Simulation summary

| crystal | system | theory | remark | result |
|---|---|---|---|---|
| the gas-phase oxidative addition Ir(hfac)(CO)2 + CH3CH2I → Ir(C2H5)(hfac)I(CO)2 | hfac: hexafluoroacetylacetonate | ωB97M-V//ωB97X-D3(BJ) | this method missed its lab check on transition metals' reaction enthalpies; the path may end in a higher isomer of the product | H(products) − H(reactants) at 298 K -67.8 kJ mol⁻¹; ΔG$_{r}$ at 1 bar and 100 °C 4.2 kJ mol⁻¹; ΔG$_{r}$ at 1 bar and 200 °C 24.4 kJ mol⁻¹; ΔG$_{r}$ at 1 bar and 300 °C 44.5 kJ mol⁻¹; ΔG$_{r}$ at 1 bar and 400 °C 64.5 kJ mol⁻¹ |
| gas-phase reaction RuHCl(CO)$_{3}$ + H$_{2}$ → RuH$_{2}$(CO)$_{3}$ + HCl | - | PBE0-D3(BJ)//ωB97X-D3(BJ) | the same calculation in ωB97M-V missed its lab check on transition metals' reaction enthalpies | H(products) − H(reactants) at 298 K 76.9 kJ mol⁻¹ |
| gas-phase reaction of Ni(CO)$_{3}$ with N$_{2}$H$_{4}$ giving the oxidative-addition product Ni(NH$_{2}$)$_{2}$(CO)$_{3}$ | - | r²SCAN-D4//ωB97X-D3(BJ) (ωB97X-V for some structures) | the same calculation in ωB97M-V missed its lab check on transition metals' reaction enthalpies; a species has a lower, rearranged form; a species is a high-lying triplet, not what would really form | H(products) − H(reactants) at 298 K 116.5 kJ mol⁻¹ |
| the gas-phase ligand exchange Ti(CH3)Cl3 + AlI3 → Ti(CH3)Cl2I + AlClI2 | - | PBE0-D3(BJ)//ωB97X-D3(BJ) | not checked against measurements | H(products) − H(reactants) at 298 K 5.4 kJ mol⁻¹ |